Calculated properties

compound & symmetry & system & functional & remark & result \\
\hline
OH/NiSi2(111) adlayer system with Si termination & - & 1.15 nm² cell & rev-vdW-DF2 & the surface itself rearranges; may be far too high, as forms that rebuild the surface were set aside & work function (13.0 per nm²) 3.88 eV; mean Bader charge per adsorbate (13.0 per nm²) -0.79 e; work function (15.6 per nm²) 4.18 eV; mean Bader charge per adsorbate (15.6 per nm²) -0.79 e \\
CoAl & Pm-3m & free-standing 0.4 nm thick (110) film, 2 atomic layers & RPBE on rescaled PBEsol geometries & this method missed its lab check on elements' work functions & work function 4.49 eV \\
H adlayer on the Ir(111) surface & - & 1.03 nm² cell & rev-vdW-DF2 & - & work function (15.5 per nm²) 5.59 eV; mean Bader charge per adsorbate (15.5 per nm²) -0.04 e; work function (17.4 per nm²) 5.41 eV; mean Bader charge per adsorbate (17.4 per nm²) -0.05 e; work function (21.3 per nm²) 5.05 eV; mean Bader charge per adsorbate (21.3 per nm²) -0.05 e \\
an adlayer of atomic P on Al-terminated θ-CuAl2(001) & - & 1.46 nm² cell & rev-vdW-DF2 & the surface itself rearranges & work function (5.5 per nm²) 5.40 eV; mean Bader charge per adsorbate (5.5 per nm²) -1.89 e; work function (6.2 per nm²) 5.41 eV; mean Bader charge per adsorbate (6.2 per nm²) -1.72 e; work function (6.8 per nm²) 5.38 eV; mean Bader charge per adsorbate (6.8 per nm²) -1.58 e \\
H adlayer on the W(110) surface & - & 1.14 nm² cell & rev-vdW-DF2 & - & work function (7.9 per nm²) 4.80 eV; mean Bader charge per adsorbate (7.9 per nm²) -0.45 e; work function (10.5 per nm²) 4.73 eV; mean Bader charge per adsorbate (10.5 per nm²) -0.45 e; work function (14.1 per nm²) 4.61 eV; mean Bader charge per adsorbate (14.1 per nm²) -0.44 e \\
Mo & Im-3m & free-standing 0.22 nm thick (110) film, 1 atomic layer & r2SCAN & this method missed its lab check on elements' work functions; the relaxation wasn't fully converged; magnetic here, unlike the bulk, perhaps spuriously & work function 5.05 eV \\
PF3/Mo3Si(110) adlayer system with Si termination & - & 1.35 nm² cell & rev-vdW-DF2 & - & work function (0.7 per nm²) 4.93 eV; mean Bader charge per adsorbate (0.7 per nm²) -0.21 e; work function (1.5 per nm²) 5.11 eV; mean Bader charge per adsorbate (1.5 per nm²) -0.19 e; work function (2.2 per nm²) 5.23 eV; mean Bader charge per adsorbate (2.2 per nm²) -0.18 e \\
bare TiN(100) surface & - & full inhibitor layer of N,N-dimethylaniline (bound by PhNMe2 → C8H10N* + ½ H2), 1.78 nm² cell, 2.2 molecules per nm² & r2SCAN+rVV10 & its electronic state is in doubt & work function 2.99 eV \\
an adlayer of atomic O on Si-terminated C54-TiSi2(111) & - & 1.36 nm² cell & rev-vdW-DF2 & the surface itself rearranges; lies above a mixture of thinner and denser layers in rev-vdW-DF2; may be far too high, as forms that rebuild the surface were set aside & work function (15.4 per nm²) 6.01 eV; mean Bader charge per adsorbate (15.4 per nm²) -1.53 e \\
clean ruthenium (0001) surface & - & full inhibitor layer of butanoic acid (bound by nPrCOOH → C4H7O2* + ½ H2), 1.57 nm² cell, 6.3 molecules per nm² & r2SCAN+rVV10 & - & work function 3.31 eV \\
Re grown pseudomorphically on clean θ-TaN(0001) with Ta termination & - & 2 monolayers & r2SCAN+rVV10 & the slab's magnetism may be an artefact & work function 4.91 eV; shortest distance from the first layer to substrate Ta 2.73 Å; Bader charge per atom of the first layer -0.26 e; magnitude of the top layer's Hirshfeld spin moment per atom 0.00 μB; top layer's d-band centre relative to the Fermi level -0.44 eV \\
CsCl-type RuSi(110) slab with Ru/Si termination and a PF3 adsorbate layer & - & 0.97 nm² cell & rev-vdW-DF2 & - & work function (4.1 per nm²) 5.29 eV; mean Bader charge per adsorbate (4.1 per nm²) -0.01 e; work function (5.1 per nm²) 5.31 eV; mean Bader charge per adsorbate (5.1 per nm²) -0.02 e; work function (6.2 per nm²) 5.31 eV; mean Bader charge per adsorbate (6.2 per nm²) -0.03 e \\
O/Cu(100) with 7.9 O atoms nm⁻² adsorbed on the originally clean surface & - & 1.01 nm² cell & RPBE//r2SCAN+rVV10 & r2SCAN+rVV10 missed its lab check on level shifts & work function 5.02 eV; change in work function from the unmodified surface 0.68 eV \\
an adlayer of CH2CHCH2 on Ni/Si-terminated NiSi(111) & - & 1.16 nm² cell & rev-vdW-DF2 & the surface itself rearranges; lies above a mixture of thinner and denser layers in rev-vdW-DF2 & work function (4.3 per nm²) 4.04 eV; mean Bader charge per adsorbate (4.3 per nm²) -1.24 e \\
Os (osmium) & P63/mmc, no. 194 & unsupported (10-10) film with a thickness of 0.47 nm, made, 4 atomic layers, both faces Os-terminated and cut 0.79 Å above the next layer & PBEsol on rescaled r2SCAN geometries & this method missed its lab check on elements' work functions & work function 5.15 eV \\
Rh (elemental rhodium) & Fm-3m, no. 225 & free-standing [100] nanowire (d = 1.21 nm), 32 atoms per repeat & PBEsol on rescaled r2SCAN geometries & this method missed its lab check on elements' work functions & work function 4.66 eV \\
clean RuAl(110) surface after uptake of 16.0 Cl atoms/nm² & - & 1.00 nm² cell & r2SCAN+rVV10 & a rebuilt layer, which a real surface needn't reach; r2SCAN+rVV10's magnetism here may be an artefact; this method missed its lab check on level shifts & work function 7.48 eV; change in work function from the unmodified surface 2.64 eV \\
Zr adatom on substrate-free graphene with a V2 (divacancy) defect & - & where it lands, in a periodic sheet of 70 atoms & r2SCAN+rVV10 & - & work function (on the atom's side) 3.65 eV \\
pseudomorphic Re on Pt(111) & - & 2 monolayers & r2SCAN+rVV10 & the slab's magnetism may be an artefact & work function 5.04 eV; shortest distance from the first layer to substrate Pt 2.73 Å; Bader charge per atom of the first layer 0.34 e; magnitude of the top layer's Hirshfeld spin moment per atom 0.00 μB; top layer's d-band centre relative to the Fermi level -0.46 eV \\
NiAl (nickel monoaluminide) & Pm-3m, no. 221 & unsupported (111) film with a thickness of 0.74 nm, made, 9 atomic layers, both faces Al-terminated, with 7.1 N atoms/nm² adsorbed in an ordered layer on the top face & PBEsol on rescaled r2SCAN geometries & this method missed its lab check on elements' work functions & work function (mean of the top and bottom faces) 4.31 eV \\
an adlayer of N(CH3)2 on Si-terminated IrSi(011) (axes b < a < c) & - & 1.57 nm² cell & rev-vdW-DF2 & a forced packing, past saturation & work function (5.7 per nm²) 3.67 eV; mean Bader charge per adsorbate (5.7 per nm²) -0.66 e \\
one Cs atom on free-standing graphene with a Stone-Wales defect & - & where it lands, in a periodic sheet of 72 atoms & r2SCAN+rVV10 & the atom heals the defect & work function (on the atom's side) 2.07 eV \\
RhAl (rhodium aluminide) & Pm-3m, no. 221 & unsupported (110) film with a thickness of 1.47 nm, made, 7 atomic layers & PBEsol on rescaled r2SCAN geometries & this method missed its lab check on elements' work functions & work function 4.98 eV \\
adlayer of CoCp on Co/Si-terminated CoSi(100) & - & 1.17 nm² cell & rev-vdW-DF2 & - & work function (3.4 per nm²) 4.04 eV; mean Bader charge per adsorbate (3.4 per nm²) -0.30 e; work function (4.3 per nm²) 3.89 eV; mean Bader charge per adsorbate (4.3 per nm²) -0.28 e \\
MoP (molybdenum monophosphide) & P-6m2, no. 187 & unsupported (11-20) film with a thickness of 0.65 nm, made, 4 atomic layers & PBEsol on rescaled r2SCAN geometries & this method missed its lab check on elements' work functions & work function 4.61 eV \\
pseudomorphic Os on bare cubic TaN(100) & - & 3 monolayers & r2SCAN+rVV10 & includes a change of the substrate itself; a form with a torn or sheared substrate is lower; a soft, vacancy-free slab, unlike the real crystal; the slab's layers can slide, which moves energies by 0.2 eV & work function 4.86 eV; shortest distance from the first layer to substrate N 2.10 Å; Bader charge per atom of the first layer -0.34 e; magnitude of the top layer's Hirshfeld spin moment per atom 1.00 μB; top layer's d-band centre relative to the Fermi level -1.71 eV \\
S/Al(110) with 4.4 S atoms nm⁻² adsorbed on the originally clean surface & - & 0.90 nm² cell & RPBE//r2SCAN+rVV10 & a rebuilt layer, which a real surface needn't reach; r2SCAN+rVV10 missed its lab check on level shifts & work function 4.14 eV; change in work function from the unmodified surface 0.12 eV \\
initially clean cubic TaN(100) with 1.3 nm⁻² of N replaced, each by 3 Cl & - & 0.77 nm² cell & RPBE//r2SCAN+rVV10 & r2SCAN+rVV10's magnetism here may be an artefact; the starting surface has a lower form & work function 4.79 eV; change in work function from the unmodified surface 1.85 eV \\
CoSi2 (cobalt disilicide) & Fm-3m, no. 225 & unsupported (111) film with a thickness of 0.61 nm, made, 6 atomic layers, both faces Si-terminated and cut 0.77 Å above the next Co layer & RPBE on rescaled r2SCAN geometries & this method missed its lab check on elements' work functions & work function 5.06 eV \\
I overlayer of adatoms on Al-terminated Al3Ta(110) & - & 1.4 nm² cell & rev-vdW-DF2 & - & work function (4.3 per nm²) 5.00 eV; mean Bader charge per adsorbate (4.3 per nm²) -0.68 e; work function (5.0 per nm²) 5.07 eV; mean Bader charge per adsorbate (5.0 per nm²) -0.67 e; work function (5.7 per nm²) 5.06 eV; mean Bader charge per adsorbate (5.7 per nm²) -0.65 e \\
N(CH3)2-covered Si-terminated (10-11) surface of hexagonal MoSi2 & - & 1.07 nm² cell & rev-vdW-DF2 & the surface itself rearranges & work function (3.7 per nm²) 3.25 eV; mean Bader charge per adsorbate (3.7 per nm²) -0.74 e; work function (4.7 per nm²) 3.24 eV; mean Bader charge per adsorbate (4.7 per nm²) -0.74 e; work function (5.6 per nm²) 3.04 eV; mean Bader charge per adsorbate (5.6 per nm²) -0.74 e \\
Cl/Ag(100) with 3.0 Cl atoms nm⁻² adsorbed on the originally clean surface & - & 1.33 nm² cell & RPBE//r2SCAN+rVV10 & r2SCAN+rVV10 missed its lab check on level shifts & work function 4.98 eV; change in work function from the unmodified surface 0.93 eV \\